r²SCAN+rVV10 predicts that MgAl2SiN4 in P21 has a net magnetic moment μ of 0.00 μ_B/atom.
r²SCAN predicts that Zn2(NH2)F3 in Pmn21 has a net magnetic moment μ of 0.00 μ_B/atom.